First-principles data

Task: estimate the r2SCAN+rVV10 with HSE06 band edges result for R-3m RbLuO2(10-11) on I-42d AgAlSe2(110).
Answer: valence band step from AgAlSe2 to RbLuO2 -1.13 eV and conduction band step from AgAlSe2 to RbLuO2 1.73 eV

Task: estimate the HSE06+SOC result for silicon/Si0.6875Ge0.25Sn0.0625, pseudomorphic on Si(001).
Answer: conduction band step from Si to Si0.6875Ge0.25Sn0.0625 0.062 eV, valence band step from Si0.6875Ge0.25Sn0.0625 to Si -0.488 eV, calculated Eg(Si) 1.123 eV and calculated Eg(Si0.6875Ge0.25Sn0.0625) 0.696 eV

Task: estimate the hybrid DFT (HSE06) result for HfSi2(010)/Si(001) interface with interstitial Cl (1.69×10¹⁴/cm²) (remark: another sort of site lies lower; the contact is strongly strained; a lone dopant may differ; an idealized interface; the same calculation in r2SCAN failed its lab check).
Answer: segregation energy relative to bulk silicon -2.81 eV, dopant energy at the interface relative to that in bulk HfSi2 -1.86 eV and ΔE for impurity transfer (bulk Si → bulk HfSi2) -0.95 eV

Q: What does r2SCAN+rVV10 give for Pm-3m FeCo(110) on R-3m CuGaO2(01-12)?
A: The minimum atom–atom distance between film and substrate is 2.02 Å and the interface dipole potential is 0.61 eV.